Calculated properties

Q: What does revPBE give for monoclinic Hf5 N8 Nb3 (P2/m, #10) (uniaxial strain ε = -1% along [100])?
A: The calculated band gap is 0.00 eV.

Q: What does PBEsol give for rhombohedral Hf1 O6 Sr1 Ti2 (R32, #155)?
A: The E_form is -3.05 eV/atom.

When Mg2 O4 Si1 (forsterite, Pnma) is measured, the band gap is 7.8 eV.
Q: What does HSE06 give for hexagonal Mg2 O4 Si1 (P63mc, #186)?
A: The calculated minimum direct band gap is 4.410 eV.

Task: estimate the PBEsol result for a 2D sheet of S2 W1 (+2% in-plane uniaxial strain perpendicular to the shortest lattice vector) (remark: without LO-TO splitting).
Answer: top zone-centre optical mode 434 cm^-1

Q: What does PBEsol give for orthorhombic As1 Nb2 P1 (Imm2, #44)?
A: The maximum distance from Nb to its first-shell neighbors is 2.603 Å.

Q: What does PBE give for In2F (P-3m1)?
A: The E_form is -0.97 eV/atom.

Task: estimate the HSE06 result for rhombohedral Cd1 Hg1 S1 Se1 (R3m, #160) (uniaxial strain ε = -0.5% along [0001]).
Answer: calculated minimum direct band gap 0.463 eV

Q: What does rev-vdW-DF2 give for cubic N1 Y1 (Fm-3m, #225) (in the unit cell of LuN) (remark: without LO-TO splitting)?
A: The top zone-centre optical mode is 259 cm^-1.

Q: What does GFN1-xTB (tight binding) give for a sheet of MoSSe (+3% biaxial strain in its plane)?
A: The strain energy Es is 17.12 meV/atom and the avg. in-plane σ2D (tension > 0) is 2.729 N/m.

Q: What does PBE+U give for orthorhombic Cs1 Na1 O3 V1 (Cmcm, #63)?
A: The a is 6.053 Å, the unit-cell parameter b is 11.47 Å and the unit cell dimension c is 5.668 Å.

Task: estimate the SevenNet-l3i5 (machine-learned potential) result for orthorhombic Ag1 Al1 Cu1 Pt1 (Pmmm, #47).
Answer: lowest zone-centre optic mode frequency (negative when imaginary) 79.92 cm^-1

Q: What does PBE give for tetragonal Mg1 S1 Sb2 Zn3 (P4/mmm, #123)?
A: The lowest zone-centre optic mode frequency (negative when imaginary) is -139.3 cm^-1.

Task: estimate the PBEsol result for hexagonal Ta1 Ti1 (P-6m2, #187).
Answer: average DOS within approximately ±0.2 eV of the Fermi level 1.443 states/eV per atom and average Fermi velocity 3.287 10⁵ m/s

Task: estimate the PBE result for MgSiAs2 (R-3m) (remark: without LO-TO splitting).
Answer: top zone-centre optical mode 261 cm^-1

Q: What does PBE+D3(BJ) give for ScB7N8 (Amm2)?
A: The mass density is 2.518 g/cm3, the mean NN distance is 1.479 Å, the a is 2.572 Å, the unit-cell parameter b is 12.75 Å, the unit cell dimension c is 9.363 Å and the mean distance between the scandium site and the 3 closest atoms is 1.874 Å.

Experiment gives C (P63/mmc) a highest zone-centre phonon of 1588 cm⁻¹ (hexagonal graphite, 298 K, E1u mode, infrared-active, infrared reflectance).
Q: What does rVV10 give for 2H graphite (C) (remark: without LO-TO splitting)?
A: The top zone-centre optical mode is 1553 cm^-1.

Q: What does MACE-MPA-0+D3(BJ) (machine-learned potential) give for Hf2Se3Te (Cm) (Cm order)?
A: The V/N is 25.6 Å³ per atom.

Task: estimate the r²SCAN+D3(BJ)-ATM result for tetragonal K3 O8 Ta1 (I-42m, #121) (under biaxial strain of +0.75% in the (001) plane).
Answer: static k value 9.5

Task: estimate the PBE result for orthorhombic Hg1 Pb1 S1 Se1 (Pmm2, #25).
Answer: E_form -0.25 eV/atom

Task: estimate the r²SCAN result for TiSiC2 (P3m1).
Answer: V/N 11.7 Å³ per atom

Task: estimate the PBEsol result for Ag2Al3 (P-3m1).
Answer: calculated band gap 0.00 eV

Task: estimate the SevenNet-l3i5 (machine-learned potential) result for tetragonal O2 Sn1 Zn1 (P4mm, #99) (remark: doubtful: it includes the strain energy of another functional's geometry).
Answer: E_form -1.15 eV/atom

Task: estimate the PBEsol result for hexagonal In1 N1 (P63/mmc, #194).
Answer: arithmetic mean of the Voigt and Reuss shear moduli 41.27 GPa, E_VRH 114.3 GPa, energy relative to wurtzite 337.4 meV/atom and Poisson's ratio νH in the Hill approximation 0.385

Q: What does PBE give for cubic F6 Ir1 Tl3 (Fm-3m, #225)?
A: The electron effective mass is 0.48 mₑ.

Task: estimate the PBE0@PBE result for monoclinic Ge1 O4 Sn3 (Cm, #8).
Answer: calculated band gap 2.81 eV

Task: estimate the LDA result for cubic In1 O6 Sr2 V1 (Fm-3m, #225).
Answer: V/N 12.3 Å³ per atom

Q: What does CHGNet 0.3.0 (machine-learned potential) give for trigonal Mo6 O1 (P-31m, #162)?
A: The C11 is 143.6 GPa, the C12 is 128.7 GPa, the C13 is 60.45 GPa, the C33 is 89.34 GPa and the C44 is -39.57 GPa.

Q: What does GW (G0W0 from PBE) give for cubic Mg1 O3 Zr1 (Pm-3m, #221)?
A: The calculated band gap is 1.55 eV.

Task: estimate the MACE-MPA-0 (machine-learned potential) result for rhombohedral Hf1 Ni1 Si4 (R-3m, #166).
Answer: lowest zone-centre optic mode frequency (negative when imaginary) 96.21 cm^-1

Q: What does revPBE+D3 give for monoclinic As1 Ga2 P1 (Cm, #8) (uniaxially strained by +2% along [001], zero transverse strain)?
A: The electron effective mass is 0.08 mₑ.

Task: estimate the PW91 result for monoclinic C2 Mn5 (C2/c, #15).
Answer: average DOS within approximately ±0.4 eV of the Fermi level 1.134 states/eV per atom

Q: What does PBEsol give for orthorhombic Cl4 Co1 Li2 (Cmmm, #65)?
A: The E_form is -1.32 eV/atom.